First-principles data

| formula | space group | method | theoretical band gap with spin-orbit coupling [eV] |
|---|---|---|---|
| BiAsSe | Pnma | r2SCAN+rVV10 | 0.00 |